Computed values

Calculations on crystalline Ta3ScN4/a-HfSiO4 with DFT-r2SCAN (remark: a learned potential made the glass) yield a work function Φ of the detached electrode of 4.684 eV and an unrelaxed work of adhesion of 0.619 J m-2.
Calculations on ScNiGa2 on Si(111) with DFT-r2SCAN yield an interfacial energy of 0.67 J m-2.
With r2SCAN+rVV10 with HSE06 band edges, we obtain for an Au(001)/BaO-terminated BaZrO3(001) (cubic perovskite structure) stack an E_c − E_F at the interface of 2.34 eV.
Calculations on cubic OsSi(110) on cubic Na2Se(110) with r2SCAN+rVV10 yield an interfacial work of separation of 1.12 J m-2, a shortest distance across the interface of 2.39 Å and an interface dipole Δ of 3.23 eV.